crystal, symmetry, method, remark, result
film of PrMg2(110) (Fd-3m) on AgInS2(101) (I-42d), -, r²SCAN+rVV10 with HSE06 band edges, this method failed a lab check: a barrier's change between two metals on one substrate; 4f levels left out, n-type Schottky barrier height -0.0534 eV; p-type Schottky barrier height 1.51 eV
film of Pt(100) (Fm-3m) on BeO2H2(001) (P212121), -, r²SCAN+rVV10 with HSE06 band edges, this method failed a lab check: a barrier's change between two metals on one substrate, n-type Schottky barrier height 3.30 eV; p-type Schottky barrier height 4.31 eV
"GaP(100) (F-43m) grown on Na3Sb(10-11) (P63/mmc), fit 3", -, r²SCAN+rVV10, -, work per unit area to separate the interface into two free surfaces 0.928 J m⁻²; shortest distance across the interface 2.60 angstrom; interfacial dipole 2.34 eV
R-3m KPrTe2(0001) on P-3m1 HfS2(0001), -, r²SCAN+rVV10, -, work per unit area to separate the interface into two free surfaces 0.301 J m⁻²; shortest distance across the interface 3.10 angstrom; interfacial dipole -2.57 eV
trigonal Hg1 Te2 Y3, P-3m1, r²SCAN+rVV10, -, ΔEf -1.24 eV per atom
a-Hf0.6B0.4O1.8/4H-SiC interface, -, r²SCAN with hybrid band edges, a learned potential made the glass; this method failed a lab check: barrier for electrons, conduction-edge offset (barrier for electrons) 1.33 eV
"PbZrO3/LaScO3 heterojunction, strained to PbZrO3 (001)", -, a dielectric-dependent hybrid+SOC, this method failed a lab check: barrier for electrons, band offset CBM(LaScO3) − CBM(PbZrO3) 1.79 eV
PtSi(100) (Pnma) grown on ZnRh2O4(111) (Fd-3m), -, r²SCAN+rVV10, -, shortest distance across the interface 1.71 angstrom; interfacial dipole 1.50 eV